Simulation summary

[r2SCAN meta-GGA] L12 MnPt₃(111) surface (remark: on (111), nearest to Pt): transition-state energy for splitting H2 in r2SCAN = -0.01 eV